{"formula": "Sb2B4O8(C2O4)", "sg": "#14", "xc": "r2SCAN+rVV10", "density [g/cm³]": 3.24, "energy above competing phases [meV/atom]": 86, "cohesive energy [eV/atom]": 5.92}
{"formula": "SiS3", "sg": "#1", "case": "nonmagnetic calculation", "xc": "r2SCAN+rVV10", "density [g/cm³]": 1.97, "cohesive energy [eV/atom]": 4.06}
{"formula": "La2PtGe2", "sg": "#92", "xc": "DFT (r2SCAN)", "density [g/cm³]": 8.25, "energy above competing phases [meV/atom]": 30, "cohesive energy [eV/atom]": 5.34, "states at Fermi level [per eV per atom]": 0.39}
{"formula": "CdO", "sg": "#225", "xc": "DFT (r2SCAN)", "density [g/cm³]": 8.18, "energy above competing phases [meV/atom]": -339, "cohesive energy [eV/atom]": 3.21, "expt.": "density 8.2386 g/cm³ (rock salt, 300 K, X-ray density), cohesive energy 147.5 kcal/mol, or 3.198 eV per atom (rock salt)"}
{"formula": "AuGeP", "sg": "#9", "xc": "r2SCAN+rVV10", "density [g/cm³]": 8.45, "cohesive energy [eV/atom]": 3.97}
{"formula": "Co2MnO5(OH)", "sg": "#31", "xc": "DFT (r2SCAN)", "density [g/cm³]": 5.59, "energy above competing phases [meV/atom]": 47, "cohesive energy [eV/atom]": 4.60}
{"formula": "Mg3O2S", "sg": "#143", "xc": "r2SCAN+rVV10", "density [g/cm³]": 3.10, "energy above competing phases [meV/atom]": 115, "cohesive energy [eV/atom]": 4.84}
{"formula": "MoO", "sg": "#160", "xc": "DFT (r2SCAN)", "density [g/cm³]": 8.08, "energy above competing phases [meV/atom]": 298, "cohesive energy [eV/atom]": 5.52, "states at Fermi level [per eV per atom]": 0.36}